Simulation summary

crystal	space group	functional	formation energy [eV atom⁻¹]
Mg2ScAl3O8	Cm	PBEsol	-3.01